Computed values

DFT-PBEsol gives Si diffusion along the (10-12)[1-210] symmetric tilt grain boundary in hcp Ru (remark: the same calculation in r2SCAN missed its lab check) a migration energy of the Si–vacancy pair on Ru sites along [12̄10] of 2.33 eV, a migration energy of the Si–vacancy pair on Ru sites along [101̄1̄] of 2.87 eV and a migration energy of the Si interstitial or interstitialcy along [12̄10] of 0.82 eV.